DFT results

With PBEsol, we obtain for the (110) surface of Er2Si2O7 in C2/m (5.3 Å film) a valence band maximum below the vacuum level of 6.1 eV.

With PBEsol, we obtain for a Ba2HfSe4(100) slab in I4/mmm (10.2 Å thick layer) a valence band maximum below the vacuum level of 4.6 eV.

With PBEsol, we obtain for a two-dimensional (2D) nanosheet of ZrS2I2 a valence band maximum below the vacuum level of 6.1 eV.

With HSE12, we obtain for a Sc2Zr2O7(010) slab in C2/m (4.4 Å thick layer) a valence band maximum below the vacuum level of 7.3 eV.

Calculations on a sheet of H4Al2Si2O9 in P1 (2 layers) with r2SCAN (remark: doubtful) yield a valence band maximum below the vacuum level of 8.6 eV.

With sX-LDA, we obtain for a two-dimensional (2D) nanosheet of ordered Hf0.6Zr0.4SSe in Cm (1-layer) a valence band maximum below the vacuum level of 6.4 eV.

Calculations on the (11-20) surface of CsAuF6 in R-3 (8.0 Å film) with PBEsol yield a valence band maximum below the vacuum level of 8.8 eV.

Calculations on the (100) surface of NbVO5 in P4/nmm (10.2 Å film) with r2SCAN yield a valence band maximum below the vacuum level of 7.7 eV.

Calculations on a two-dimensional (2D) nanosheet of InSiS3 in C2/m (2 layers thick) with r2SCAN+rVV10 yield a valence band maximum below the vacuum level of 6.3 eV.

Calculations on a sheet of SnPt2O6 with r2SCAN yield a valence band maximum below the vacuum level of 7.3 eV.

Calculations on a K2MgGeS4(100) slab in C2 (7.1 Å thick layer) with r2SCAN yield a valence band maximum below the vacuum level of 4.9 eV.

With PBEsol+D3(BJ), we obtain for a PbSbO2I(110) slab in P21/m (11.0 Å thick layer) a valence band maximum below the vacuum level of 5.9 eV.

With HSE06, we obtain for an ordered Sc0.5In0.5N(11-20) slab in P3m1 (3.6 Å thick layer) a valence band maximum below the vacuum level of 5.1 eV.

With HSE06, we obtain for an AgCuAl2S4(100) slab in I-42m (10.6 Å thick layer) a valence band maximum below the vacuum level of 6.7 eV.

Calculations on the (100) surface of AlB2PAs2 in Imm2 (8.8 Å film) with HSE06 yield a valence band maximum below the vacuum level of 5.9 eV.

Calculations on the (010) surface of RbAgHgSe2 in C2/m (8.8 Å film) with HSEsol yield a valence band maximum below the vacuum level of 4.8 eV.

Calculations on the (100) surface of GaAl4As2Sb3 in I-4m2 (8.4 Å film) with LDA yield a valence band maximum below the vacuum level of 5.0 eV.

With vdW-DF-cx, we obtain for a (100)-oriented film of Pb2SnS3 (around 8 Å thick, {110} surface in the parent cubic setting) a valence band maximum below the vacuum level of 4.5 eV.

Calculations on an ordered InGaS0.5Te2.5(010) slab in Cm (4.2 Å thick layer) with HISS yield a valence band maximum below the vacuum level of 6.4 eV.

Calculations on an ordered Cd0.5Zn0.5Se(100) slab in Pmn21 (4.1 Å thick layer) with optPBE-vdW yield a valence band maximum below the vacuum level of 6.1 eV.

Calculations on the (010) surface of Cs2Pb2STe2 in C2/m (10.5 Å film) with PBEsol yield a valence band maximum below the vacuum level of 3.6 eV.

Calculations on a CaLaAgTe3(010) slab in P21/m (6.5 Å thick layer) with PBEsol yield a valence band maximum below the vacuum level of 4.6 eV.

With r2SCAN, we obtain for a sheet of In2PbF4 a valence band maximum below the vacuum level of 5.5 eV.

With HSE06+D3(BJ), we obtain for a two-dimensional (2D) nanosheet of SbSeCl in P3m1 (1-layer) (remark: doubtful) a valence band maximum below the vacuum level of 6.3 eV.

With r2SCAN+D4, we obtain for an ordered InAs0.2Sb0.8(100) slab in I-4 (10.2 Å thick layer) (remark: doubtful: the cells may differ in a second way, such as a distortion that only some of them made, so their differences needn't come from the stated change) a valence band maximum below the vacuum level of 4.9 eV.

Calculations on the (010) surface of Pb4SnS3Se2 in Cm (4.2 Å film) with r2SCAN yield a valence band maximum below the vacuum level of 4.9 eV.

Calculations on a Pb2CdS3(100) slab in Immm (8.0 Å thick layer) with TPSS yield a valence band maximum below the vacuum level of 4.6 eV.

Calculations on a Rb4IrO4(100) slab in I4/m (16.3 Å thick layer) with r2SCAN+D3(BJ)-ATM (remark: not the ground state) yield a valence band maximum below the vacuum level of 1.3 eV.

Calculations on a KCuTe(11-20) slab in P-6m2 (6.6 Å thick layer) with HLE16 yield a valence band maximum below the vacuum level of 5.0 eV.

With HSEsol, we obtain for an ordered In0.5Al0.5S(100) slab in C2 (10.0 Å thick layer) a valence band maximum below the vacuum level of 5.0 eV.

Calculations on an ordered Cd0.2Hg0.8S0.2Te0.8(100) slab in Imm2 (9.0 Å thick layer) with TASK yield a valence band maximum below the vacuum level of 5.3 eV.

Calculations on a (11-20)-oriented film of KScSe2 (about 14 Å thick, orientation given in the ordered crystal's axes, with cesium in place of the outermost potassium) with r2SCAN yield a valence band maximum below the vacuum level of 3.8 eV.